Simulation summary

An O atom (bonded to 3 In and 1 Ga; 3.83 Å from the defect) at two interstitial H from a split H2 (charge 0; as one H on metal and a hydroxyl; the metals nearest to either H are In at 1.8 Å, Ga at 2.3 Å, In at 2.7 Å, In at 2.7 Å and In at 2.8 Å) in amorphous indium gallium oxide with an atomic In:Ga ratio of 1:1 was studied in HSE06 on r2SCAN geometries (remark: such values missed their lab check; a learned potential made the glass), where its C_Q(¹⁷O) equals -2.62 MHz.
A defect pair of Cl replacing O and an O vacancy defect in m-zirconia (charge +2, spin 1/2, on the O site with 3 Zr at a mean 2.09 Å and the O site with 3 Zr at a mean 2.09 Å, about C1 symmetry, nucleus: Zr with 6 O at 2.03 to 2.28 Å, 3.48 Å from the atom with the most spin) was studied in hybrid DFT (HSE06) (remark: not checked against measurements), where its quadrupole interaction constant eQV_zz/h for zirconium-91 equals -56.4 MHz and its EFG asymmetry parameter η equals 0.50.